Simulation summary

Compound; Space group; System; Functional; Remark; Result; lab value
cubic perovskite barium ruthenate; No. 221; in the unit cell of BaFeO3; DFT-r2SCAN; doubtful; "DOS within ~0.2 eV of EF 0.264 states/eV per atom; highest spin moment of any atom 1.455 Bohr magnetons"; -
cubic BiGaO3; No. 221; -; DFT-PBEsol; -; B0 190 GPa; -
trigonal hafnium silicate; No. 164; -; DFT-PBE; -; electron band mass 0.78 mₑ; -
BP; P63/mmc; -; rev-vdW-DF2; doubtful; "GH 50.20 GPa; aggregate Young's modulus Y (VRH) 122.5 GPa; elastic tensor component C11 410.2 GPa; elastic tensor component C12 110.3 GPa; elastic tensor component C13 -0.95 GPa; elastic tensor component C33 30.30 GPa"; BP (F-43m): shear modulus 136 GPa, Young's modulus 324 GPa
cotunnite HfO2; Pnma; +1% biaxial strain in the (010) plane; HSE06@PBE; -; theoretical energy band gap 5.0 eV; HfO2 (phase not stated): band gap 5.6 eV (approximate, gate dielectric)
B2 AgSc; -; -; DFT-PBE; -; "elastic tensor component C44 43.80 GPa; Poisson's ratio (Hill) 0.344; vL (polycrystal) 4.376 km/s; speed of sound (shear waves, polycrystal) 2.136 km/s; Debye temperature (elastic) 262.1 K"; -
NaCl-type yttrium arsenide; -; in the unit cell of YP; DFT-r2SCAN; -; DOS within ~0.2 eV of EF 0.089 states/eV per atom; -
h-BN; P63/mmc; at 3 GPa; DFT-PBE; -; theoretical energy band gap 3.2 eV; BN (hexagonal, P63/mmc) at ambient pressure: band gap 6.4 eV (approximate)